First-principles data

| Compound | Symmetry | Method | Remark | Result |
|---|---|---|---|---|
| RhGa2In | I-4m2 | DFT (LDA) | - | E_f -0.12 eV/atom |
| hcp Al | P63/mmc | hybrid DFT (HSE06) | - | density of states N(E) averaged over approximately E_F ± 0.2 eV 0.372 states/eV per atom; Fermi-surface average of v_F 16.56 10⁵ m/s |
| rhombohedral Al7As2Sb5 | R3m | HISS+SOC | - | atomic volume 27.1 Å^3/atom |
| K2BeO2 | I4/mmm | DFT (r2SCAN) | - | E_f -1.95 eV/atom |
| Sc2Se2Te | Immm | DFT-PBEsol | doubtful | average electron effective mass 0.41 mₑ |
| Y4AgZn | P4/mmm | HSE12s+SOC | - | calculated band gap 0.00 eV |
| tetragonal CoPt8 | I4/mmm | WC | - | calculated band gap 0.00 eV |
| trigonal K3Ta2BiO9 | P-3m1 | hybrid DFT (HSE06) | - | calculated band gap 2.96 eV |